{"formula": "Cu2LuYTe4", "sg": "No. 10", "xc": "GGA-PBEsol", "formation energy [eV per atom]": -0.85}
{"formula": "AuNiP", "sg": "P4/nmm", "xc": "r²SCAN", "formation energy [eV per atom]": -0.06}
{"formula": "IrPd4RuSi3", "sg": "No. 38", "xc": "N12", "formation energy [eV per atom]": -0.67}
{"formula": "HgZnBa2O4", "sg": "No. 10", "xc": "LDA", "remark": "doubtful: it includes the strain energy of another functional's geometry", "formation energy [eV per atom]": -1.98}
{"formula": "Pt6GeSi2", "sg": "No. 63", "xc": "r²SCAN", "formation energy [eV per atom]": -0.66}
{"formula": "AgCo2Hf2", "sg": "No. 127", "xc": "r²SCAN", "formation energy [eV per atom]": -0.15}
{"formula": "NiCoZr4Ge2Si2", "sg": "No. 8", "xc": "r²SCAN", "formation energy [eV per atom]": -0.88}
{"formula": "Cu2Fe4Ti5Hf", "sg": "No. 139", "xc": "MACE-MPA-0 (machine-learned potential)", "formation energy [eV per atom]": -0.26}
{"formula": "Bi2CaLi2Na2", "sg": "No. 166", "xc": "PET-MAD-S 1.6 (machine-learned potential)", "formation energy [eV per atom]": -0.72}
{"formula": "PtFe3Mn", "sg": "No. 107", "xc": "GGA-PBEsol", "formation energy [eV per atom]": 0.00}
{"formula": "SrAs", "sg": "C2/m", "xc": "GGA-PBEsol", "formation energy [eV per atom]": -0.89}
{"formula": "Si2HCl5", "sg": "P21/c", "xc": "PET-OMAD-S+D3(BJ) (machine-learned potential)", "formation energy [eV per atom]": -1.02}
{"formula": "AlTlCu2Se4", "sg": "No. 39", "xc": "GGA-PBEsol", "formation energy [eV per atom]": -0.37}
{"formula": "Ti3In5", "sg": "Pmmm", "xc": "AM05", "remark": "doubtful: it includes the strain energy of another functional's geometry", "formation energy [eV per atom]": -0.16}
{"formula": "InRuMn2", "sg": "No. 216", "xc": "SOGGA", "formation energy [eV per atom]": 0.16}
{"formula": "Bi4Ga4CdSe", "sg": "No. 160", "xc": "PET-OMAD-S (machine-learned potential)", "formation energy [eV per atom]": -0.06}